Calculations on trigonal AgAlS2 [P3m1] (+0.75% uniaxial strain parallel to [0001]) with LDA yield a theoretical band gap of 1.63 eV. When unstrained AgAlS2 (chalcopyrite, I-42d) is measured, the band gap is 3.13 eV.